DFT results

r2SCAN predicts that hexagonal Rh6 Sb4 Y1 [P$\bar{6}$m2, #187] has an absorption of a small sphere in water (400 to 700 nm) of 14 μm²/μm³ and an absorption of a small sphere in water (700 to 1350 nm) of 4.9 μm²/μm³.